Calculated properties

When RbCr(SO₄)₂ (P3̄, trigonal) is calculated with r2SCAN+U fit to orders, Monte Carlo, the Curie temperature from exchange parameters fitted to energies of magnetic configurations is 4 K.
We ran r2SCAN+U fit to orders, Monte Carlo on V2O3F (Amm2) and found that its Curie temperature from exchange parameters fitted to energies of magnetic configurations is 218 K.
We ran r2SCAN+U fit to orders, Monte Carlo on CoMnF₆ (P1̄, triclinic) (transition: Curie) and found that its Curie temperature from exchange parameters fitted to energies of magnetic configurations is 161 K.
When cobalt orthovanadate (R3̄m, rhombohedral) (transition: Curie) is calculated with r2SCAN+U fit to orders, Monte Carlo, the Curie temperature from exchange parameters fitted to energies of magnetic configurations is 13 K.
We ran r2SCAN+U fit to orders, Monte Carlo on MnFeF₅ (C2, monoclinic) (transition: Curie) and found that its Curie temperature from exchange parameters fitted to energies of magnetic configurations is 288 K.
We ran r2SCAN+U fit to orders, Monte Carlo on NaNiFeF₆ (R3, rhombohedral) (transition: Curie) and found that its Curie temperature from exchange parameters fitted to energies of magnetic configurations is 236 K.
When dysprosium manganite (Pnma, orthorhombic) is calculated with r2SCAN+U fit to orders, Monte Carlo, the Curie temperature from exchange parameters fitted to energies of magnetic configurations is 98 K.